Calculated properties

Task: estimate the PBE0-D3(BJ)//ωB97X-D3(BJ) result for the gas-phase dissociative ionization e⁻ + Ta(NEt)F3 → Ta(NEt)F2⁺ + F + 2 e⁻ (remark: not checked against measurements).
Answer: thermochemical threshold energy at 0 K 14.28 eV